* wurtzite AlN in P63mc, Be on Al's site next to a vacancy of Al, net spin 0 μB at charge -2 and 1 μB at charge -3: r²SCAN (remark: the spin is unsure; may be a broken-symmetry spin state; the pair isn't bound at some charges) configuration-coordinate difference ΔQ between the q = -2 and q = -3 equilibrium geometries 1.16 amu^½ Å, peak atomic displacement for the -2/-3 charge-state pair 0.13 Å
* reaction Ru(chd)(CO)3* → Ru(cyclo[CH2CHCHCHCHCH])(CO)3* + H* on Ru(0001) precovered with 1.3 chd per nm², 1.59 nm² cell, chd: 1,3-cyclohexadiene: harmonic transition-state theory on rev-vdW-DF2 (remark: this method missed its lab check on clean surfaces' barriers; the search may have missed a lower arrangement of the layer; may be too fast, as any rise to the separated fragments isn't counted) decadic logarithm of the forward rate coefficient in s⁻¹ at 200 °C 9.9, decadic logarithm of the forward rate coefficient in s⁻¹ at 300 °C 10.7, decadic logarithm of the forward rate coefficient in s⁻¹ at 400 °C 11.3, log10 of the reactive sticking probability at 300 °C, assuming no blocking by the layer 0.0